Simulation summary

LDA predicts that the (11-20) facet of wurtzite cadmium monoxide (P63mc, No. 186) (thickness t = 7.3 Å) has an IP of 6.33 eV.

HSE06@PBE gives the (010) facet of magnesium zinc sulfide MgZn2S3 (Cm, No. 8) (thickness t = 5.7 Å) an IP of 6.57 eV.

PBE+D4 gives the (11-20) surface of LuAlO3 (R3c) (10.5 Å film) an IP of 6.19 eV.

PW91 gives the (11-20) facet of bromellite (beryllium monoxide) (thickness t = 5.4 Å) an IP of 7.37 eV.